When rock-salt BaS (Fm-3m) is calculated with HSE06 with spin-orbit coupling where it matters, averaged at 300 K, over all directions, the mean hole mass in HSE06 is 0.95 mₑ. We ran HSE06 with spin-orbit coupling where it matters, averaged at 300 K, over all directions on monoclinic Ag2GeS3TeZn (Cm) and found that its mean hole mass in HSE06 is 0.82 mₑ. When monoclinic I4NbOTl (C2) (carriers: holes) is calculated with HSE06 with spin-orbit coupling where it matters, averaged at 300 K, over all directions, the mean hole mass in HSE06 is 0.51 mₑ. When tetragonal BeS4Zn3 (I-42m) is calculated with HSE06 with spin-orbit coupling where it matters, averaged at 300 K, over all directions, the mean hole mass in HSE06 is 0.84 mₑ. When tetragonal BeCd3S4 (I-42m) is calculated with HSE06 with spin-orbit coupling where it matters, averaged at 300 K, over all directions, the mean hole mass in HSE06 is 0.94 mₑ. We ran HSE06 with spin-orbit coupling where it matters, averaged at 300 K, over all directions on orthorhombic CdCu2GeS2Te2 (Fmm2) (carriers: holes) and found that its mean hole mass in HSE06 is 0.45 mₑ. When chalcopyrite BeGeP2 is calculated with HSE06 with spin-orbit coupling where it matters, averaged at 300 K, over all directions, the mean hole mass in HSE06 is 0.44 mₑ. We ran HSE06 with spin-orbit coupling where it matters, averaged at 300 K, over all directions on cubic AlIn3Sb4 (P-43m) and found that its mean hole mass in HSE06 is 0.36 mₑ. When tetragonal BaCaTe4 (P4/nbm) is calculated with HSE06 with spin-orbit coupling where it matters, averaged at 300 K, over all directions, the mean hole mass in HSE06 is 0.36 mₑ. We ran HSE06 with spin-orbit coupling where it matters, averaged at 300 K, over all directions on tetragonal BCu2GaSe4 (I-4) and found that its mean hole mass in HSE06 is 0.67 mₑ. We ran HSE06 with spin-orbit coupling where it matters, averaged at 300 K, over all directions on Zn2GeSiP4 (I-4) and found that its mean hole mass in HSE06 is 0.48 mₑ. When CuAu-I-type AsGa2Sb is calculated with HSE06 with spin-orbit coupling where it matters, averaged at 300 K, over all directions, the mean hole mass in HSE06 is 0.29 mₑ.